Computed values

PBEsol predicts that Li2PdO2 (space group Immm) (-2.25% uniaxial strain along [010]) has a largest O–ligand distance in the first coordination shell of 2.047 Å and a mean lateral strain ε_lat of 0.457 %. PBEsol predicts that sinoite (Si₂N₂O) (under 6 GPa) has a largest O–ligand distance in the first coordination shell of 1.627 Å and a ΔV/V_0 of -5.288 %. r2SCAN gives CsO (space group Immm) (under biaxial strain of +2.4% in the (001) plane) a largest O–ligand distance in the first coordination shell of 1.513 Å and an out-of-plane strain ε_⊥ for the (001) orientation of -1.115 %.